DFT results

With r2SCAN, we obtain for rhombohedral SbInS3 (space group R3c) a volume of 25.5 Å³/atom.